compound	symmetry	theory	K0 [GPa]
ScNiB2	Pnma	r2SCAN meta-GGA	183